{"compound": "clean MgO(100)", "system": "C atom (in C4F5; bonded to 2 C and F; C-C 1.37 to 1.40 Å, C-F 1.42 Å) of reacted hexafluorobutadiene (split into C4F5 (on Mg and O) and F (on Mg)), adsorbate coverage of 0.71 per nm²", "method": "r²SCAN on r²SCAN+rVV10 geometries", "remark": "other products may be lower", "Bader charge of C (ground state) [e]": 0.58, "Bader charge of C (with the core hole, counting its charge) [e]": -0.66, "adsorbate's gain of Bader electrons with the core hole (which overstates the charge transfer)": 0.23}
{"compound": "clean copper (110) surface", "system": "ordered monolayer of the carboxylic acid C7H6O2 (R-COOH → RCOO* + ½ H2, R = phenyl), areal density 3.19 nm⁻², 2-molecule supercell", "method": "rev-vdW-DF2", "remark": "this kind of calculation missed its lab check; such changes were mostly too negative; a thicker slab binds a little more weakly", "change in work function on coating [eV]": -0.54}
{"compound": "clean β-Si3N4(10-10) surface", "system": "surface N atom (bonded to 2 Si, and to Zr of the adsorbate; level with the adsorbate-free surface's top heavy atom; one of 2 alike) beside reacted ZrCl4 (split into Cl2Zr (on N and Si) and 2 × Cl (on Si)), adsorbate coverage of 0.76 per nm²", "method": "r²SCAN ΔSCF on r²SCAN+rVV10 geometries", "remark": "its lab check passed, but had no case like this; other products may be lower", "core-level N 1s binding energy (from the vacuum level of the adsorbate-free surface, calibrated to one measured line) [eV]": 403.14, "core-level N 1s binding-energy shift (relative to the substrate's own line) [eV]": -0.37, "initial-state part of the N 1s shift (relative to the substrate's own line) [eV]": -0.02, "final-state (screening) part of the N 1s shift (relative to the substrate's own line) [eV]": -0.35}
{"compound": "an extra B atom in amorphous TiN", "system": "in one cell, at the highest saddle of the easiest endless path, with nearby atoms N 1.37, Ti 2.05, Ti 2.07, Ti 2.14 Å away, without zero-point energy", "method": "RPBE on rescaled r²SCAN geometries", "remark": "not checked against measurements; for H in metallic glasses such barriers are mostly above the measured ones; a learned potential made the glass", "activation energy of permeation (per atom, from α-rhombohedral B) [eV]": 2.46, "activation energy of diffusion [eV]": 2.67}
{"compound": "Ta4N5", "space_group": "I4/m", "system": "interstitial H (H_i) diffusion", "method": "r2SCAN", "remark": "not checked against measurements", "migration barrier for diffusion along [001] (without zero-point energy) [eV]": 2.00, "migration barrier for diffusion along [001] (with zero-point energy) [eV]": 1.95}
{"compound": "reaction Rh(hfac)(CO)2* → Rh(CO)2* + hfac* on Rh(211) precovered with 5.6 Al per nm²", "system": "1.78 nm² cell, hfac: hexafluoroacetylacetonate", "method": "harmonic transition-state theory on r²SCAN+rVV10//rev-vdW-DF2", "remark": "the same calculation in rev-vdW-DF2 missed its lab check on clean surfaces' barriers; it may split as it lands; the slab's lower magnetic state isn't used; may be too fast, as any rise to the separated fragments isn't counted; DFT didn't follow the whole path", "log10 of the forward rate constant in s⁻¹ (200 °C)": -7.6, "log10 of the forward rate constant in s⁻¹ (300 °C)": -4.0, "log10 of the forward rate constant in s⁻¹ (400 °C)": -1.4}
{"compound": "zinc blende gallium phosphide", "space_group": "F-43m", "system": "substitutional Pt impurity at the Ga site (Pt_Ga), lowest-energy structure taken separately for each charge", "method": "DD-r²SCAN", "remark": "the spin is unsure; not checked against measurements", "transition level above valence band (0/-1) [eV]": 1.03, "pressure coefficient of the transition level's height above the valence band (0/-1) [meV/GPa]": -11, "pressure coefficient of the transition level's depth below the conduction band (0/-1) [meV/GPa]": -7}
{"compound": "gaseous MnCp", "system": "name: (cyclopentadienyl)manganese", "method": "binary-encounter-Bethe (BEB) theory on G0W0 levels//ωB97X-D3(BJ)", "remark": "not checked against measurements", "electron-impact ionization rate coefficient (Maxwellian electrons, kT = 2 eV) [m³/s]": 1.2e-15, "electron-impact ionization rate coefficient (Maxwellian electrons, kT = 3 eV) [m³/s]": 6.5e-15, "electron-impact ionization rate coefficient (Maxwellian electrons, kT = 5 eV) [m³/s]": 3e-14, "electron-impact ionization rate coefficient (Maxwellian electrons, kT = 10 eV) [m³/s]": 1.3e-13}
{"compound": "Ru2Al3", "space_group": "I4/mmm", "system": "Nb migration by the vacancy mechanism, starting from Nb on Ru's site and a vacancy of Ru, whose lowest pair has Nb moved to Al's site, rich limits set by the pure elements or spontaneous vacancies, ignoring other compounds", "method": "PBEsol on r²SCAN geometries", "remark": "the same calculation in r2SCAN missed its lab check; an upper bound; diffusion in real samples may be far faster", "activation energy of diffusion with equilibrium vacancies (Ru-rich) [eV]": 5.41, "activation energy of diffusion with equilibrium vacancies (Al-rich) [eV]": 3.73}
{"compound": "aqueous conversion of [Cu(NH3)2(H2O)4]³⁺ (octahedral, triplet) to [Cu(NH3)2(H2O)4]³⁺ (octahedral, singlet)", "method": "LC-ωPBE-D3(BJ)/SMD//B3LYP-D4 with no outer waters", "remark": "not checked against measurements", "standard Gibbs energy change at 25 °C [kJ/mol]": 3.3}
{"compound": "low quartz (silica)", "system": "substitutional F impurity at the O site adjacent to an O vacancy (F_O–V_O), M_tot = 1 μ_B at q = 0, M_tot = 0 μ_B at q = -1, metastable state at q = 0", "method": "DD-r²SCAN", "remark": "it has rearranged away from the named sites; one vibration describes it poorly; such values missed their lab check", "Huang Rhys factor (charge 0, from the geometry of charge -1)": 110, "effective phonon energy (charge 0, along the 0/-1 configuration coordinate) [meV]": 22, "Huang Rhys factor (charge -1, from the geometry of charge 0)": 92, "effective phonon energy (charge -1, along the 0/-1 configuration coordinate) [meV]": 36, "emission width at 0 K (electron capture at charge 0) [eV]": 0.55, "emission width at 0 K (hole capture at charge -1) [eV]": 0.67}
{"compound": "Si substituting for Mo at the (114)[1-10] symmetric tilt grain boundary in C11b MoSi2", "system": "one antisite atom per 0.81 nm²", "method": "RPBE", "remark": "not checked against measurements", "segregation energy from a substitutional site in bulk MoSi2 (negative if bound) (most stable site) [eV]": -2.14}
{"compound": "t-phase ZrO2 (space group P42/nmc) with 6.25 cation% Ge and 6.25 cation% Ce", "system": "fully relaxed, single Zr28Ge2Ce2O64 SQS", "method": "r²SCAN+rVV10", "mean Born effective charge of Ge [e]": 3.81, "mean Born effective charge of Zr [e]": 5.46, "mean Born effective charge of Ce [e]": 5.44, "mean Born effective charge of O [e]": -2.68}
{"compound": "bare Ru(0001) surface", "system": "surface Ru atom (bonded to 9 Ru, and to O of the adsorbate; 0.1 Å above the adsorbate-free surface's top heavy atom; one of 3 alike) beside intact adsorbed Hf(OiPr)4, adsorbate coverage of 0.63 per nm²", "method": "r²SCAN on r²SCAN+rVV10 geometries", "Bader charge of Ru (ground state) [e]": 0.15, "Bader charge of Ru (with the core hole, counting its charge) [e]": -0.14, "range of the initial-state Ru 3d5/2 shifts over the like atoms (highest less lowest) [eV]": 0.06}
{"compound": "TiO2-terminated tetragonal SrTiO3(001), initially clean, with 7.4 HF nm⁻² adsorbed", "system": "removal of one surface atom as SrF2(g), periodic surface cell, 1.21 nm² in area", "method": "RPBE//r²SCAN+rVV10", "remark": "not checked against measurements; a rebuilt layer, which a real surface needn't reach; an upper bound", "removal energy (at the easiest site found, with any ligands taken from the surface) [eV]": 3.00}
{"compound": "alpha-alumina", "space_group": "R-3c", "system": "substitutional C impurity at the Al site adjacent to a substitutional Si impurity at the Al site (C_Al–Si_Al), lowest-energy structure taken separately for each charge", "method": "r2SCAN", "remark": "not checked against measurements", "transition level above valence band (+1/0) [eV]": 3.95, "pressure coefficient of the transition level's height above the valence band (+1/0) [meV/GPa]": 6, "pressure coefficient of the transition level's depth below the conduction band (+1/0) [meV/GPa]": 43}
{"compound": "freestanding 2H-phase MoS2 monolayer with one S atom replaced by F under 2% in-plane biaxial tension", "method": "HSE06", "remark": "not checked against measurements", "formation energy when neutral (from F2 gas and α-S) [eV]": -0.31}
{"compound": "ZrO2, polar orthorhombic Pca21 structure, O sublattice 1.56% vacant with no charge compensation", "system": "constrained to polar-phase (111) (ε_biaxial = -2%), own most stable orientation, Zr32O63 per cell", "method": "r²SCAN+rVV10", "remark": "not checked against measurements", "shortest edge of the pseudocubic cell [Å]": 5.029, "middle edge of the pseudocubic cell [Å]": 5.038, "longest edge of the pseudocubic cell [Å]": 5.221}
{"compound": "glassy In2O3", "system": "O atom (bonded to 3 In; 1.76 Å from the defect) at interstitial H (charge -1; as a hydroxyl; nearest metals In at 2.4 Å, In at 2.6 Å, In at 2.6 Å, In at 2.9 Å and In at 2.9 Å)", "method": "r2SCAN", "remark": "not checked against measurements; a learned potential made the glass; it may ionize in a larger cell; metals trap two of the electrons, and in HSE06 such forms are almost never as stable as charge +1; includes a lasting rearrangement of the glass; without the cell's charged background, about 0.2 eV higher per unit of positive charge; with the core hole its sign may differ", "initial-state O 1s binding-energy shift (relative to its element's mean in the defect-free film) [eV]": -0.26, "initial-state O 1s binding-energy shift (relative to the same atom without the defect) [eV]": -0.21}
{"compound": "H interstitial near the amorphous Y2O3/amorphous SiO2 interface", "system": "site in a-Y2O3 at 5.0 Å from interface no. 1, bound to 1 O in the +2 state and to 3 Y in the -1 state", "method": "TASK", "remark": "one site in one model; shallow levels aren't counted; includes a wider rearrangement of the stack; probably a metastable form; its depth differs with its charge", "stable charge with the Fermi level at the VBM of amorphous Y2O3 [e]": 1, "stable charge with the Fermi level at the CBM of amorphous Y2O3 [e]": -1}
{"compound": "otherwise hydrogen-terminated Si(111) surface", "system": "band of the bend of SiH bonded to three Si (2 modes per cell) at the reacting site after the step SiH2Cl2(g) → SiH2Cl* + Cl* (at two neighbouring top atoms (bare Si and bare Si)), computational cell 1.2 nm² in area", "method": "PBEsol", "remark": "the product may have lower forms", "harmonic wavenumber (intensity-weighted mean) [cm-1]": 587}
{"compound": "wurtzite GaN", "space_group": "P63mc", "system": "Li on Ga's site next to interstitial H, charge +1, spin 1, about Cs symmetry, nucleus: Ga with 4 N at 1.93 to 1.95 Å, 1.95 Å from the atom with the most spin, mean of 2 alike, the higher in isotropic coupling's size of 2 such", "method": "HSE06", "remark": "the isotropic part lacks core polarization", "isotropic ⁶⁹Ga hyperfine coupling a [MHz]": -56.7, "axial ⁶⁹Ga hyperfine coupling b (A∥ = a + 2b) [MHz]": 1.08}
{"compound": "lone Sn adatom at a step of Nb(110) whose edge runs along a close-packed row", "method": "PBEsol", "remark": "the same calculation in r2SCAN+rVV10 missed its lab check on barriers", "hopping barrier on the upper terrace [eV]": 0.240, "hopping barrier along the step's foot [eV]": 0.410, "barrier for descending the step by a hop, from its upper edge [eV]": 0.944, "Ehrlich-Schwoebel barrier by a hop (descent saddle less terrace saddle) [eV]": 0.663, "barrier for descending the step by exchange, from its upper edge [eV]": 0.528, "Ehrlich-Schwoebel barrier by exchange (descent saddle less terrace saddle) [eV]": 0.247}
{"compound": "a-InGaZnO (In:Ga:Zn = 2:1:2)", "system": "O atom (bonded to 1 In and 3 Zn; 3.29 Å from the defect) at an O vacancy holding one H (charge +1; as H on metal; the missing O was bonded to 1 In, 1 Ga and 1 Zn; nearest metals Ga at 1.9 Å, Zn at 2.2 Å, Zn at 2.7 Å, In at 3.0 Å and Ga at 3.7 Å)", "method": "HSE06 on r²SCAN geometries", "remark": "such values missed their lab check; a learned potential made the glass", "quadrupole coupling C_Q of ¹⁷O [MHz]": -3.11}